Simulation summary

We ran G0W0@r2SCAN, before the exciton on MgHfO3 (magnesium hafnate) (R3c) and found that its computed fundamental gap from G0W0 without electron–hole interaction is 7.66 eV. When SrAlSiN3 (Cc) is calculated with G0W0@r2SCAN, before the exciton, the computed fundamental gap from G0W0 without electron–hole interaction is 5.30 eV.